{"compound": "MoNbSeTe3", "space_group": "P3m1", "method": "PBEsol+DMFT", "largest long-lived d-shell local moment in the paramagnetic state [Bohr magnetons]": 0.328, "largest equal-time local magnetic moment of any d shell [Bohr magnetons]": 1.809, "quasiparticle mass enhancement 1/Z": 1.210}
{"compound": "MoPO5", "space_group": "C2/c", "system": "at p = 4 GPa", "method": "PBEsol+DMFT", "largest long-lived d-shell local moment in the paramagnetic state [Bohr magnetons]": 0.742, "largest equal-time local magnetic moment of any d shell [Bohr magnetons]": 1.675, "quasiparticle mass enhancement 1/Z": 1.908}
{"compound": "TiCo4Ge3", "space_group": "I4/mmm", "system": "(001)-plane biaxial strain: -1.2%", "method": "PBEsol+DMFT", "largest long-lived d-shell local moment in the paramagnetic state [Bohr magnetons]": 0.341, "largest equal-time local magnetic moment of any d shell [Bohr magnetons]": 1.578, "quasiparticle mass enhancement 1/Z": 1.587}
{"compound": "BaMn2F6", "space_group": "P-31m", "method": "PBEsol+DMFT", "largest long-lived d-shell local moment in the paramagnetic state [Bohr magnetons]": 4.921, "largest equal-time local magnetic moment of any d shell [Bohr magnetons]": 4.929}
{"compound": "TiTa2NbO8", "space_group": "C222", "method": "PBEsol+DMFT", "largest long-lived d-shell local moment in the paramagnetic state [Bohr magnetons]": 0.369, "largest equal-time local magnetic moment of any d shell [Bohr magnetons]": 1.522, "quasiparticle mass enhancement 1/Z": 1.213}
{"compound": "ferrous pyrophosphate", "space_group": "C2/m", "system": "+1% axial strain along [010] at fixed cross-section", "method": "PBEsol+DMFT", "largest long-lived d-shell local moment in the paramagnetic state [Bohr magnetons]": 3.878, "largest equal-time local magnetic moment of any d shell [Bohr magnetons]": 3.894}
{"compound": "Zr2FeAu", "space_group": "Pmc2_1", "method": "PBEsol+DMFT", "largest long-lived d-shell local moment in the paramagnetic state [Bohr magnetons]": 0.350, "largest equal-time local magnetic moment of any d shell [Bohr magnetons]": 1.783, "quasiparticle mass enhancement 1/Z": 1.195}
{"compound": "cubic CaMn7O12", "method": "PBEsol+DMFT", "remark": "not the ground state", "largest long-lived d-shell local moment in the paramagnetic state [Bohr magnetons]": 3.952, "largest equal-time local magnetic moment of any d shell [Bohr magnetons]": 4.032}
{"compound": "rhombohedral BiFeO3", "space_group": "R3c", "system": "-1% biaxial strain in the (11-20) plane", "method": "PBEsol+DMFT", "largest long-lived d-shell local moment in the paramagnetic state [Bohr magnetons]": 4.681, "largest equal-time local magnetic moment of any d shell [Bohr magnetons]": 4.710}
{"compound": "SmCuO3", "space_group": "Pm-3m", "method": "PBEsol+DMFT", "largest long-lived d-shell local moment in the paramagnetic state [Bohr magnetons]": 0.095, "largest equal-time local magnetic moment of any d shell [Bohr magnetons]": 0.947, "quasiparticle mass enhancement 1/Z": 1.295}
{"compound": "Mo3Se4", "space_group": "R-3m", "system": "using the Bi3Se4 cell parameters", "method": "PBEsol+DMFT", "largest long-lived d-shell local moment in the paramagnetic state [Bohr magnetons]": 0.396, "largest equal-time local magnetic moment of any d shell [Bohr magnetons]": 1.794, "quasiparticle mass enhancement 1/Z": 1.236}
{"compound": "FeSnAl", "space_group": "I4mm", "system": "using the FeGaAl cell parameters", "method": "PBEsol+DMFT", "largest long-lived d-shell local moment in the paramagnetic state [Bohr magnetons]": 0.537, "largest equal-time local magnetic moment of any d shell [Bohr magnetons]": 1.639, "quasiparticle mass enhancement 1/Z": 1.998}